| compound | case | functional | remark | shortest Ta–N bond length [Å] | longest Ta–N bond length [Å] | r(Ta_surf–N_ads) [Å] |
|---|---|---|---|---|---|---|
| clean cubic TaN(100) in a distorted geometry | surface Ta atom (bonded to 5 N, and to N of the adsorbate; 0.5 Å below the adsorbate-free surface's top heavy atom; one of 3 alike) beside intact adsorbed Zr(NEtMe)4, θ = 0.65 nm⁻² | r2SCAN+rVV10 | the thin slab distorts; the surface is metastable, as it has a lower form | 2.20 | 2.31 | 2.34 |